1. Sc4Hf2Zr in Immm: r2SCAN scandium 3d density of states at the Fermi energy per eV per scandium atom 0.73, hafnium 5d density of states at the Fermi energy per eV per hafnium atom 0.70, zirconium 4d density of states at the Fermi energy per eV per zirconium atom 0.56
2. Hf2Ti4TaNb2 in P-1: r2SCAN hafnium 5d density of states at the Fermi energy per eV per hafnium atom 0.87, titanium 3d density of states at the Fermi energy per eV per titanium atom 1.02, tantalum 5d density of states at the Fermi energy per eV per tantalum atom 0.79, niobium 4d density of states at the Fermi energy per eV per niobium atom 0.72